Computed values

compound, space group, theory, remark, static dielectric constant ε0 (at 0 K)
orthorhombic Sr₅Sn₄O₁₃, "Cmc2₁, #36", r2SCAN+rVV10 with PBEsol's Born charges and ε∞, not checked against measurements, 15.8
orthorhombic Ba₅Ti₄O₁₃, "Fmm2, #42", GGA-PBEsol, "the same calculation in r2SCAN+rVV10 missed its lab check; functionals disagree over twofold along one direction; the cell is polar, so this may be a frozen ferroelectric's response", 52.9